Q: What does r2SCAN give for AlGe2As (space group #25)?
A: The elastic shear modulus is 49 GPa and the E is 120 GPa.

Q: What does r2SCAN give for Ta5Fe6GeSb4 (space group #82)?
A: The net magnetic moment μ is 0.0 μB/atom.

Q: What does r2SCAN give for CsSnBi (space group #44)?
A: The elastic shear modulus is 6 GPa and the E is 16 GPa.

Task: estimate the r2SCAN result for AlBO3 (space group C2/m).
Answer: computed direct band gap 7.24 eV

Task: estimate the HSE06 result for CdSb2 (space group #92).
Answer: computed band gap 1.2 eV

Task: estimate the perturbation theory (r2SCAN) result for ordered Cd0.5Zn0.5As2 (space group #22) (temperature: 600, bands: hse06, carriers: electrons, doping: 19).
Answer: electronic dielectric constant supplied to AMSET 13.4

Task: estimate the r2SCAN result for hexagonal PtSn.
Answer: room-temperature resistivity 8 μΩ-cm

Q: What does r2SCAN give for Ca2ReC2 (space group #62)?
A: The room-temperature resistivity is 50 μΩ-cm.

Task: estimate the LAK result for LiY3Se4 (space group #139).
Answer: volume 24 Å³ per atom

Q: What does r2SCAN give for CaB2C16 (space group #8) (no spin)?
A: The volume is 12 Å³ per atom.

Q: What does r2SCAN give for Sc7Ni2Ga (space group Pmmn)?
A: The vF is 0.98 10⁵ m/s.

Q: What does r2SCAN give for ZrNb8 (space group #139)?
A: The compression modulus is 156 GPa.

Q: What does r2SCAN give for Sn5VO3 (space group #4)?
A: The formation energy is -1.1 eV per atom.

Q: What does r2SCAN give for the (010) surface plane of SrLa3LuSi3O13 (space group #4)?
A: The surface energy per unit area is 0.9 J/m².

Q: What does r2SCAN give for CaTi4N5 (space group #166)?
A: The compression modulus is 249 GPa.

Task: estimate the r2SCAN result for La2Ag2NiO4 (space group P4/mmm).
Answer: net magnetic moment μ 0.0 μB/atom